[r2SCAN+rVV10] R-3m Sb2Te3(0001) with a P-3m1 SrZn2As2(0001) overlayer: separation work = 0.496 J/m^2, shortest interatomic distance across the interface = 2.83 angstrom, interface dipole potential step ΔV = 0.427 eV
[r2SCAN+rVV10] I4/mmm TaNi2(110) with a Fd-3m LiZn(111) overlayer: separation work = 2.77 J/m^2, shortest interatomic distance across the interface = 2.37 angstrom, contact potential difference Φ(LiZn) − Φ(TaNi2) = -1.99 eV
[r2SCAN+rVV10 with HSE06 band edges] I-42m Zr3GeO8(101) on P2/c Lu2WO6(100): valence band discontinuity ΔE_v (positive if higher in Zr3GeO8) = 0.400 eV, conduction band discontinuity ΔE_c (positive if higher in Zr3GeO8) = 1.37 eV
[r2SCAN+rVV10] Cm B4C(010) with a Fm-3m Rh(111) overlayer: shortest interatomic distance across the interface = 1.99 angstrom
[r2SCAN+rVV10] P212121 KAs(001) on Fm-3m Na2S(110), fit 2: separation work = 0.399 J/m^2, shortest interatomic distance across the interface = 2.99 angstrom, interface dipole potential step ΔV = -0.681 eV
[r2SCAN+rVV10 with HSE06 band edges] C2/m Zn2V2O7(110) on Fm-3m MgSe(100): valence band discontinuity ΔE_v (positive if higher in Zn2V2O7) = -2.64 eV, conduction band discontinuity ΔE_c (positive if higher in Zn2V2O7) = -1.72 eV
[r2SCAN+rVV10 with HSE06 band edges] R3m NiS(02-21)/Pnma GeS(100) (remark: this method failed a lab check: a barrier's change between two metals on one substrate): electron injection barrier = 0.969 eV, hole injection barrier = 0.719 eV
[r2SCAN+rVV10 with HSE06 band edges] monolayer PbFI stacked on monolayer phosphorene (remark: this method failed a lab check: barrier for holes): valence band discontinuity ΔE_v (positive if higher in phosphorene) = 1.59 eV
[r2SCAN+rVV10] P4/nmm Bi2OS2(001) with a Fm-3m NbN(100) overlayer: shortest interatomic distance across the interface = 2.40 angstrom, interface dipole potential step ΔV = -1.06 eV
[r2SCAN+rVV10] R-3m RbTbS2(0001) with a R-3m MgAl2Se4(0001) overlayer: separation work = 0.201 J/m^2, shortest interatomic distance across the interface = 3.78 angstrom, interface dipole potential step ΔV = 1.97 eV
[r2SCAN+rVV10 with HSE06 band edges] F-43m InP(110) on P63/mmc InGaO3(11-20): valence band discontinuity ΔE_v (positive if higher in InP) = 2.61 eV, conduction band discontinuity ΔE_c (positive if higher in InP) = 0.697 eV
[r2SCAN+rVV10 with HSE06 band edges] I41/a CaWO4(101) on P63mc ZnO(10-10): valence band discontinuity ΔE_v (positive if higher in CaWO4) = -1.23 eV, conduction band discontinuity ΔE_c (positive if higher in CaWO4) = 1.83 eV
[r2SCAN+rVV10] SnO on GaSe: interlayer binding energy = 10.5 meV/Å², d_interlayer = 3.88 angstrom, potential step due to the interface dipole = 0.0147 eV
[r²SCAN] SrCuScTe3 (space group Cmcm): B_0 = 44 GPa
[r2SCAN+rVV10] double-layer NiC4N2H8O4: interfacial work of separation = 0.560 J/m^2, interlayer sliding stiffness = 20.4 GPa/nm, vertical gap between the layers' outermost atomic centres = 1.24 angstrom
[r2SCAN+rVV10 with HSE06 band edges] I4/m Nb5Se4(100)/I4/mmm Li2CN2(101), lattice match 2 (remark: this method failed a lab check: a barrier's change between two metals on one substrate): electron injection barrier = 2.69 eV, hole injection barrier = 2.23 eV
[r2SCAN+rVV10] Fm-3m CaO(100) with a P2/c YTaO4(11-1) overlayer: separation work = 1.17 J/m^2, shortest interatomic distance across the interface = 2.01 angstrom, interface dipole potential step ΔV = 2.36 eV
[r2SCAN+rVV10] Mo(110) in contact with SrO-terminated cubic perovskite-type SrTiO3(001) (remark: this method failed a lab check: a work of adhesion's change between two substrates): ideal work of separation (W_sep) = 1.04 J/m^2, W_adh (upper limit 2 × metal surface energy) = 1.04 J/m^2, equilibrium wetting angle θ_eq = 134 °
[r2SCAN+rVV10 with HSE06 band edges] Cu(001) in contact with X2 oxyorthosilicate-type Y2SiO5(001): electron injection barrier = 3.42 eV
[r2SCAN+rVV10] Cmcm Zr3AlN(021) with an Im-3m Li(110) overlayer, lattice match 4: separation work = 1.86 J/m^2, shortest interatomic distance across the interface = 2.12 angstrom, contact potential difference Φ(Li) − Φ(Zr3AlN) = -1.25 eV
[r2SCAN+rVV10 with HSE06 band edges] F-43m LiAlSi(110) on top of P3m1 CuScS2(11-20): valence band discontinuity ΔE_v (positive if higher in LiAlSi) = 0.853 eV, conduction band discontinuity ΔE_c (positive if higher in LiAlSi) = -0.532 eV
[r2SCAN+rVV10 with HSE06 band edges] Pbcn CaNb2O6(010) on top of F-43m SiC(110): valence band discontinuity ΔE_v (positive if higher in CaNb2O6) = -2.99 eV, conduction band discontinuity ΔE_c (positive if higher in CaNb2O6) = 0.0745 eV
[HSE06 + spin-orbit coupling] Zn0.375Cd0.625Se–Cd0.5625Mg0.4375S0.6875Te0.3125 heterointerface, strained to Zn0.625Cd0.375Se (001): conduction band discontinuity ΔE_c (positive if higher in Cd0.5625Mg0.4375S0.6875Te0.3125) = 0.367 eV, valence band discontinuity ΔE_v (positive if higher in Zn0.375Cd0.625Se) = -0.225 eV, theoretical bandgap of Zn0.375Cd0.625Se = 1.60 eV, theoretical bandgap of Cd0.5625Mg0.4375S0.6875Te0.3125 = 1.74 eV
[HSE06 + spin-orbit coupling] InAs–GaSb heterointerface, strained to GaSb (110): conduction band discontinuity ΔE_c (positive if higher in GaSb) = 0.931 eV, valence band discontinuity ΔE_v (positive if higher in InAs) = -0.591 eV, theoretical bandgap of InAs = 0.253 eV, theoretical bandgap of GaSb = 0.593 eV [measured: the interface of GaSb with InAs: valence band offset = 0.51 eV (in size); the interface of InAs with GaSb: conduction band offset = 0.88 eV (GaSb's edge is the higher, 300 K)]
[r2SCAN+rVV10 with HSE06 band edges] Fm-3m Be2C(111) on F-43m GaAs(111)A, fit 2: valence band discontinuity ΔE_v (positive if higher in Be2C) = -0.0379 eV, conduction band discontinuity ΔE_c (positive if higher in Be2C) = 0.565 eV
[r2SCAN+rVV10] P-6m2 GaSe(0001) with a Fm-3m Co(111) overlayer (remark: this method failed a lab check: work of separation): separation work = 0.758 J/m^2
[r2SCAN+rVV10 with HSE06 band edges] P2/c InNbO4(010) on Pnma Sr2Ge(100): valence band discontinuity ΔE_v (positive if higher in InNbO4) = -3.87 eV, conduction band discontinuity ΔE_c (positive if higher in InNbO4) = 0.216 eV
[r2SCAN+rVV10] I4/mmm Bi2O2Se(101) with a P6_3mc InN(11-20) overlayer: separation work = 1.02 J/m^2, shortest interatomic distance across the interface = 2.15 angstrom, interface dipole potential step ΔV = 0.838 eV
[r2SCAN+rVV10] Fm-3m Au(111) with an Imma BaAg2(011) overlayer: separation work = 1.80 J/m^2, shortest interatomic distance across the interface = 2.75 angstrom, contact potential difference Φ(BaAg2) − Φ(Au) = -2.93 eV
[r²SCAN] trigonal CdMg2O3 (space group P-3m1): B_0 = 158 GPa
[r2SCAN+rVV10] Au(001) in contact with rock salt-type BaO(001): vertical distance across the interface = 2.67 angstrom
[r2SCAN+rVV10] Pm-3m ScAl3(111) on Fm-3m Cu(111), fit 4: separation work = 3.07 J/m^2, shortest interatomic distance across the interface = 2.38 angstrom, contact potential difference Φ(ScAl3) − Φ(Cu) = -0.550 eV